Computed values

BN (space group No. 216), interstitial hydrogen atom next to an interstitial hydrogen atom, charge +1, spin 1/2, about C3v symmetry, nucleus: N with 1 H at 0.98 Å and 3 B at 1.54 Å, 3.71 Å from the atom with the most spin by DD-PBE0 on HSE06 geometries (remark: this charge is never the stable one) → isotropic hyperfine parameter A_iso of ¹⁴N 5.70 MHz, axial part b of the ¹⁴N hyperfine interaction (A∥ = a_iso + 2b) 1.37 MHz, ¹⁴N nuclear quadrupole coupling constant 1.52 MHz, net spin within the atom's Voronoi cell 0.018 electrons
wurtzite AlN (space group P63mc), Ca on Al's site next to Ti on Al's site, charge +1, spin 1/2, about C1 symmetry, nucleus: N with 4 Al at 1.85 to 1.90 Å, 2.79 Å from the atom with the most spin by PBEsol on HSE06 geometries → isotropic hyperfine parameter A_iso of ¹⁴N 1.67 MHz, axial part b of the ¹⁴N hyperfine interaction (A∥ = a_iso + 2b) 3.23 MHz, ¹⁴N nuclear quadrupole coupling constant 0.08 MHz, net spin within the atom's Voronoi cell 0.060 electrons
wurtzite GaN (space group P63mc), Al on Ga's site next to Li on Ga's site, charge -1, spin 1/2, about C1 symmetry, nucleus: N with 3 Ga at 1.94 Å, with the most spin by r2SCAN on HSE06 geometries (remark: in a test radical the isotropic part was over 25% off the all-electron value) → isotropic hyperfine parameter A_iso of ¹⁴N 50.6 MHz, axial part b of the ¹⁴N hyperfine interaction (A∥ = a_iso + 2b) 33.7 MHz
beta-Si3N4, osmium at the silicon position, charge -1, spin 1/2, about Cs symmetry, nucleus: N with 3 Si at 1.72 to 1.75 Å, 4.55 Å from the atom with the most spin, mean of 2 alike by r2SCAN on HSE06 geometries (remark: in a test radical the isotropic part was over 25% off the all-electron value) → isotropic hyperfine parameter A_iso of ¹⁴N 4.64 MHz, axial part b of the ¹⁴N hyperfine interaction (A∥ = a_iso + 2b) 0.53 MHz
Si2N2O (space group No. 36), fluorine at the oxygen position next to an oxygen antisite on the nitrogen site, charge +1, spin 1/2, about C1 symmetry, nucleus: N with 3 Si at 1.71 to 1.75 Å, 1.71 Å from the atom with the most spin by HSE06 hybrid DFT (remark: this charge is never the stable one) → isotropic hyperfine parameter A_iso of ¹⁴N 20.9 MHz, axial part b of the ¹⁴N hyperfine interaction (A∥ = a_iso + 2b) 2.82 MHz, ¹⁴N nuclear quadrupole coupling constant -2.15 MHz, ηQ 0.25, net spin within the atom's Voronoi cell 0.054 electrons, PAW-sphere s spin population of the atom 0.007 electrons
m-ZrO2, nitrogen at the oxygen position next to yttrium at the zirconium position, charge +1, spin 1/2, on the O site with 3 Zr at a mean 2.09 Å, about C1 symmetry, nucleus: N with 1 O at 1.38 Å, 2 Zr at 2.17 to 2.28 Å and 1 Y at 3.02 Å, part of the defect and with the most spin by DD-PBE0 on HSE06 geometries → isotropic hyperfine parameter A_iso of ¹⁴N 29.7 MHz, axial part b of the ¹⁴N hyperfine interaction (A∥ = a_iso + 2b) 39.4 MHz, ¹⁴N nuclear quadrupole coupling constant -6.76 MHz, net spin within the atom's Voronoi cell 0.766 electrons